DFT results

ScTiN in P3m1 by PBEsol+DMFT → largest persistent d-electron local moment in the paramagnet 0.106 μ_B, maximum equal-time d-shell moment 1.505 μ_B, m*/m_band 1.103
V2ZrTa2N5 in P3m1 by PBEsol+DMFT → largest persistent d-electron local moment in the paramagnet 0.089 μ_B, maximum equal-time d-shell moment 1.686 μ_B, m*/m_band 1.073